Computed values

compound	symmetry	case	theory	result
Sn2Si3C5	No. 160	-	r²SCAN+rVV10	theoretical widest band gap in the vicinity of the Fermi level 0.976 eV; theoretical energy gap between occupied and unoccupied states 0.976 eV
Al2GaPAs2 (100)	No. 44	thickness t = 4.0 Å	HSE06@PBE	theoretical Eg 2.58 eV